1. MnNiF₄ (No. 65): MACE-MPA-0 (machine-learned potential) shear modulus (Hill average) 39.27 GPa, Young's modulus (Hill average) 104.5 GPa